PBEsol gives tetragonal AlPd$_3$La$_2$Si$_4$ (P$\bar{4}$m2) an electronic density of states near the Fermi level (within about 0.4 eV) of 0.344 states/eV per atom.
PBEsol+SOC gives Si substituting for Ge in Hf2Ge (I4/mcm) (1 in 8) a substitution energy E$_{sub}$ of -0.23 eV.
HSE06 gives substitutional Nb on the Zr site in cubic Rh$_2$ZrSc (Fm$\bar{3}$m) (1/8 substitution) a substitution energy E$_{sub}$ of 1.54 eV.
TM predicts that substitutional Al on the Ge site in rhombohedral NiIrGe$_2$Si$_2$ (R$\bar{3}$m) (1/8 substitution) (remark: doubtful: it includes the strain energy of another functional's geometry) has a substitution energy E$_{sub}$ of -0.65 eV.
HSE06 predicts that Cd substituting for Al (site 2 of 2) in In4Al2NP5 (Pm) (1 in 4) has a substitution energy E$_{sub}$ of 2.26 eV.
r²SCAN gives the (110) surface plane of tetragonal YCa$_4$Se$_5$ (I4/m) (13.0 Å thick film) a γ$_{surf}$ of 0.70 J m-2.
r²SCAN predicts that the (0001) surface plane of rhombohedral Bi$_6$Ca$_8$Sr (R$\bar{3}$) (14.5 Å thick film) has an E$_{vac}$ − E$_{VBM}$ of 3.48 eV.
HSE06 predicts that the (110) surface plane of orthorhombic Al$_8$Cu$_2$Co$_3$ (Cmmm) (6.5 Å thick film) has a calculated VBM–CBM gap of 0.00 eV.
LDA predicts that tetragonal V$_2$Ti$_2$N (P4/mmm) (remark: doubtful: it includes the strain energy of another functional's geometry) has a mixing energy relative to Ti$_4$N and V$_4$N in the Pm$\bar{3}$m structure of -2.740 meV per atom.
PBEsol+SOC predicts that hexagonal Zr$_2$BTe (P6$_3$/mmc) has an electronic density of states near the Fermi level (within about 0.4 eV) of 0.453 states/eV per atom.
BEEF-vdW predicts that orthorhombic Rh$_{10}$Ag$_2$Ir$_3$Fe (Pmm2) (two solute atoms far from each other) (remark: doubtful: it includes the strain energy of another functional's geometry) has a binding energy E$_b$ of the defect pair (negative for attraction) of 0.253 eV.
r2SCAN+D3(BJ)+SOC predicts that neutral interstitial Zr in monoclinic Sn$_2$TaZrSe$_8$ (P2/m) (36-site supercell) has an electronic density of states near the Fermi level (within about 0.4 eV) of 0.309 states/eV per atom.